First-principles data

PET-OMAD-S (machine-learned potential) predicts that LaScInN3 in Imm2 (remark: doubtful: it relaxed to a cell whose proportions differ from the given one's by over 8%) has a mean atomic volume of 14.9 Å3/atom. r²SCAN predicts that InGaSe2 in I222 has a mean atomic volume of 26.1 Å3/atom.